Calculated properties

Task: estimate the LDA (VWN) result for HfSeS (space group C2/m) (remark: doubtful: it includes the strain energy of another functional's geometry).
Answer: energy of mixing from HfS2 and HfSe2 in the P-3m1 structure -0.725 meV/atom